Computed values

Q: What does DFT (r2SCAN) give for lithium magnesium germanate (P21/c, #14)?
A: The average volume per atom is 11 A^3/atom.